| Crystal | System | Functional | Remark | Surface stress fxx (x along the 5.06 Å cell edge, tensile > 0) [N/m] | Surface stress σs perpendicular to the 5.06 Å cell vector (negative if compressive) [N/m] | Magnitude of the surface shear stress along the 5.06 Å cell edge [N/m] |
|---|---|---|---|---|---|---|
| unsupported 8-cation-layer (101) slab cleaved from ferroelectric o-ZrO2 (Pca21) | polarization along c, 1 F⁻ adsorbed on the positive surface and 1 H⁺ on the negative surface per 37 Å² cell | r²SCAN+rVV10 | not checked against measurements | 0.79 | 5.11 | 1.30 |
| unsupported 4-cation-layer (010) slab cleaved from ferroelectric o-Hf0.5Zr0.5O2 (Pca21) | c-axis polarization, plane-by-plane Hf/Zr alternation, top and bottom each with 2 × (2 F in place of one O) per 27 Å² cell | r²SCAN+rVV10 | not checked against measurements; it may have no barrier to the lower form; only metastable | 0.08 | 1.23 | 0.85 |